DFT results

1. gaseous TiF3(NH2)⁺, doublet, cation of: amidotrifluorotitanium: ωB97X-D3(BJ) stockholder (Hirshfeld) charge on Ti 0.97 e, partial charge per F atom (Hirshfeld) -0.14 e, q_Hirshfeld(NH2 ligand) 0.45 e, Hirshfeld spin density on Ti 0.03, spin population (Hirshfeld) of each fluorine atom 0.00, Hirshfeld spin population of the amido group 0.95
2. gaseous Ti(OEt), name: ethoxotitanium: ωB97X-D3(BJ) (remark: a ground state's spin is unsure) stockholder (Hirshfeld) charge on Ti 0.26 e, net Hirshfeld charge on the ethoxide ligand -0.26 e, Hirshfeld spin density on Ti 2.95, sum of Hirshfeld atomic spin populations over the ethoxide ligand 0.05
3. gaseous Ti(SH)2⁺, doublet, cation of: bis(sulfanyl)titanium: ωB97X-D3(BJ) stockholder (Hirshfeld) charge on Ti 0.86 e, Hirshfeld charge of each hydrosulphide ligand 0.08 e, Hirshfeld spin density on Ti 1.06, Hirshfeld spin population on each sulfanyl ligand -0.03
4. gaseous TiF2(OH)⁻, singlet, anion of: difluoro(hydroxo)titanium: ωB97X-D3(BJ) stockholder (Hirshfeld) charge on Ti 0.08 e, partial charge per F atom (Hirshfeld) -0.36 e, charge on the hydroxy group from Hirshfeld population analysis -0.35 e
5. gaseous TiF4(NCMe)⁻, doublet, in loosely held pieces, anion of: (acetonitrile)tetrafluorotitanium: ωB97X-D3(BJ) stockholder (Hirshfeld) charge on Ti 0.47 e, partial charge per F atom (Hirshfeld) -0.35 e, Hirshfeld spin density on Ti 0.90, spin population (Hirshfeld) of each fluorine atom 0.02
6. gaseous TiCl(OMe)2, name: chlorodimethoxotitanium: ωB97X-D3(BJ) stockholder (Hirshfeld) charge on Ti 0.58 e, stockholder (Hirshfeld) charge on Cl -0.26 e, partial charge on each coordinated methoxy group in the Hirshfeld scheme -0.16 e, Hirshfeld spin density on Ti 0.99, Hirshfeld spin density on Cl 0.01, Hirshfeld spin population of each OMe group 0
7. gaseous TiI2, name: titanium diiodide: ωB97X-D3(BJ) stockholder (Hirshfeld) charge on Ti 0.39 e, partial charge per I atom (Hirshfeld) -0.19 e, Hirshfeld spin density on Ti 1.97, spin population (Hirshfeld) of each iodine atom 0.01
8. gaseous TiCl3(NEt2), name: trichloro(diethylamido)titanium: ωB97X-D3(BJ) stockholder (Hirshfeld) charge on Ti 0.42 e, least positive Hirshfeld partial charge among the chlorine atoms -0.19 e, most positive Cl net atomic charge by Hirshfeld partitioning -0.15 e, NEt2 ligand charge (Hirshfeld) 0.09 e
9. gaseous TiI3⁻, triplet, anion of: titanium triiodide: ωB97X-D3(BJ) stockholder (Hirshfeld) charge on Ti 0.10 e, least positive Hirshfeld partial charge among the iodine atoms -0.38 e, most positive I net atomic charge by Hirshfeld partitioning -0.34 e, Hirshfeld spin density on Ti 1.87, lowest spin population on an individual iodine atom from Hirshfeld analysis 0.02, maximum Hirshfeld atomic spin population for I 0.06
10. gaseous TiH3Cl⁺, doublet, rearranged, cation of: chlorotrihydridotitanium: ωB97X-D3(BJ) stockholder (Hirshfeld) charge on Ti 0.89 e, least positive Hirshfeld partial charge among the hydrogen atoms -0.09 e, most positive H net atomic charge by Hirshfeld partitioning 0.11 e, stockholder (Hirshfeld) charge on Cl 0.00 e, Hirshfeld spin density on Ti 1.00, lowest spin population on an individual hydrogen atom from Hirshfeld analysis -0.01
11. gaseous TiMeCl2, name: dichloro(methyl)titanium: ωB97X-D3(BJ) stockholder (Hirshfeld) charge on Ti 0.52 e, net Hirshfeld charge on the Me ligand -0.12 e, partial charge per Cl atom (Hirshfeld) -0.20 e, Hirshfeld spin density on Ti 1.00, methyl Hirshfeld spin population -0.01, spin population (Hirshfeld) of each chlorine atom 0.01
12. gaseous Ti(NH2)2(NMe2)2⁺, doublet, cation of: diamidobis(dimethylamido)titanium: ωB97X-D3(BJ) stockholder (Hirshfeld) charge on Ti 0.60 e, Hirshfeld charge per amido ligand -0.05 e, min. Hirshfeld charge, single NMe2 ligand 0.12 e, max q_Hirshfeld(NMe2 ligand) 0.39 e, Hirshfeld spin density on Ti -0.06, spin population on each amido ligand from Hirshfeld analysis 0.02
13. gaseous TiF(NMe2)⁺, doublet, cation of: (dimethylamido)fluorotitanium: ωB97X-D3(BJ) stockholder (Hirshfeld) charge on Ti 1.00 e, stockholder (Hirshfeld) charge on F -0.22 e, NMe₂ fragment Hirshfeld charge 0.22 e, Hirshfeld spin density on Ti 1.03, Hirshfeld spin density on F 0.00, Hirshfeld spin population on the dimethylamido ligand -0.03
14. gaseous TiCl4(OMe2)⁺, doublet, cation of: tetrachloro(dimethyl ether)titanium: ωB97X-D3(BJ) stockholder (Hirshfeld) charge on Ti 0.45 e, least positive Hirshfeld partial charge among the chlorine atoms -0.01 e, most positive Cl net atomic charge by Hirshfeld partitioning 0.10 e, Hirshfeld charge on the dimethyl ether ligand 0.43 e, Hirshfeld spin density on Ti 0.01, lowest spin population on an individual chlorine atom from Hirshfeld analysis 0.00
15. gaseous TiBr4⁺, doublet, cation of: titanium tetrabromide: ωB97X-D3(BJ) stockholder (Hirshfeld) charge on Ti 0.41 e, least positive Hirshfeld partial charge among the bromine atoms 0.09 e, most positive Br net atomic charge by Hirshfeld partitioning 0.21 e, Hirshfeld spin density on Ti -0.03, lowest spin population on an individual bromine atom from Hirshfeld analysis 0.01, maximum Hirshfeld atomic spin population for Br 0.51
16. gaseous TiF4(OMe2), name: (dimethyl ether)tetrafluorotitanium: ωB97X-D3(BJ) stockholder (Hirshfeld) charge on Ti 0.70 e, least positive Hirshfeld partial charge among the fluorine atoms -0.24 e, most positive F net atomic charge by Hirshfeld partitioning -0.23 e, Hirshfeld charge on the dimethyl ether ligand 0.23 e
17. gaseous TiI4, name: titanium tetraiodide: ωB97X-D3(BJ) stockholder (Hirshfeld) charge on Ti 0.17 e, partial charge per I atom (Hirshfeld) -0.04 e
18. gaseous Ti(SiH3)4⁺, doublet, rearranged, cation of: tetrakis(silyl)titanium: ωB97X-D3(BJ) stockholder (Hirshfeld) charge on Ti 0.27 e, Hirshfeld spin density on Ti 0.81
19. gaseous TiMeCl⁺, doublet, cation of: chloro(methyl)titanium: ωB97X-D3(BJ) stockholder (Hirshfeld) charge on Ti 1.01 e, net Hirshfeld charge on the Me ligand 0.04 e, stockholder (Hirshfeld) charge on Cl -0.05 e, Hirshfeld spin density on Ti 1.02, methyl Hirshfeld spin population -0.03, Hirshfeld spin density on Cl 0.00
20. gaseous TiF4(CO)⁻, doublet, anion of: carbonyltetrafluorotitanium: ωB97X-D3(BJ) stockholder (Hirshfeld) charge on Ti 0.40 e, least positive Hirshfeld partial charge among the fluorine atoms -0.37 e, most positive F net atomic charge by Hirshfeld partitioning -0.36 e, Hirshfeld partial charge on the carbonyl (CO) ligand 0.05 e, Hirshfeld spin density on Ti 0.90, lowest spin population on an individual fluorine atom from Hirshfeld analysis 0.02
21. gaseous TiBr3⁺, singlet, cation of: titanium tribromide: ωB97X-D3(BJ) stockholder (Hirshfeld) charge on Ti 0.66 e, partial charge per Br atom (Hirshfeld) 0.11 e
22. gaseous TiCl(OMe)2⁻, triplet, anion of: chlorodimethoxotitanium: ωB97X-D3(BJ) (remark: a ground state's spin is unsure) stockholder (Hirshfeld) charge on Ti 0.21 e, stockholder (Hirshfeld) charge on Cl -0.46 e, partial charge on each coordinated methoxy group in the Hirshfeld scheme -0.37 e, Hirshfeld spin density on Ti 1.85, Hirshfeld spin density on Cl 0.07, Hirshfeld spin population of each OMe group 0.04
23. gaseous TiEtCl⁻, quartet, rearranged, anion of: chloro(ethyl)titanium: ωB97X-D3(BJ) (remark: a ground state's spin is unsure) stockholder (Hirshfeld) charge on Ti -0.13 e, stockholder (Hirshfeld) charge on Cl -0.44 e, Hirshfeld spin density on Ti 2.85, Hirshfeld spin density on Cl 0.05
24. gaseous TiEtCl3, name: trichloro(ethyl)titanium: ωB97X-D3(BJ) stockholder (Hirshfeld) charge on Ti 0.45 e, Hirshfeld (stockholder) charge of the coordinated ethyl group -0.03 e, partial charge per Cl atom (Hirshfeld) -0.14 e